{"formula": "Br|Si4|Cl with 12.5×10¹² holes per cm²", "xc": "VASP (PBE, rigid bands)", "Stark shift of the gap [meV]": -27, "gate voltage [V]": -1.58, "capacitance-equivalent thickness [nm]": 1.53}
{"formula": "triclinic GaPb2F7", "sg": "#2", "xc": "r2SCAN meta-GGA", "volume [Å³ per atom]": 15}
{"formula": "tetragonal LuOF", "sg": "#129", "xc": "r²SCAN+D4", "volume [Å³ per atom]": 13}
{"formula": "layer of sphalerite-structure GaP 20 micrometres thick containing 5 × 10¹⁵ dopants per cubic centimetre", "xc": "Quantum ESPRESSO (PBE)", "remark": "an upper limit", "log10 of the tunnelling current at breakdown [A/cm²]": -20}
{"formula": "orthorhombic Sn2Au4Cs", "sg": "#42", "case": "(010)-oriented surface, alternative termination", "xc": "r2SCAN meta-GGA", "surface energy [J/m²]": 0.4}
{"formula": "ScOBr", "sg": "Pmmn", "case": "(001) surface", "xc": "HSE06, with the vacuum from r²SCAN+rVV10", "ionisation energy by HSE06 at the most stable face [eV]": 8.05, "electron affinity by HSE06 [eV]": 3.18}
{"formula": "rhombohedral SnSi4O25As6", "sg": "#148", "xc": "r2SCAN meta-GGA", "electronic permittivity by r2SCAN": 2.67}
{"formula": "orthorhombic NaOH", "sg": "#57", "xc": "HSE06 hybrid DFT", "calculated least direct gap [eV]": 5.39}
{"formula": "tetragonal TiF4", "sg": "#139", "xc": "r2SCAN meta-GGA", "density [g/cm³]": 3.38, "cohesive energy [eV/atom]": 5.19, "measured": "TiF4 (Pnma): density = 2.798 g/cm³ (293.7 K), cohesive energy = 5.06 eV per atom (heats of formation)"}
{"formula": "Al24Ga12N36:(C–Si)", "xc": "HSE06 with charge correction, and PBE+U band edges corrected to HSE06", "level above the valence edge [eV]": 0.7572}
{"formula": "orthorhombic TiScAgS4", "sg": "#74", "xc": "r²SCAN+rVV10", "volume [Å³ per atom]": 20}
{"formula": "triclinic Mg7H4P6O24", "sg": "#2", "xc": "DD-r²SCANH", "excess of the least direct gap over the band gap by DD-r2SCANH [eV]": 0.11}
{"formula": "Au3Ni-covered Os(0001) subjected to +0.5% strain at T = 400 °C", "xc": "RPBE", "d-band centre [eV]": -3.78, "lowest exchange energy with the second layer [eV]": 1.60, "CO adsorption energy [eV]": -0.934}
{"formula": "GaN: GaN with 1 O added, and 1 Ga and 1 N removed, in charge state −1, structure 626a9b", "xc": "r2SCAN meta-GGA", "energy from the start [eV]": -1.31}
{"formula": "SrSn2Br6", "sg": "C2/m", "xc": "rev-vdW-DF2", "density [g/cm³]": 4.59, "energy above competing phases [meV/atom]": 21}
{"formula": "NdRhIn5", "sg": "P4/mmm", "xc": "r2SCAN meta-GGA", "remark": "4f moments left out", "net magnetic moment [μB per atom]": 0.0}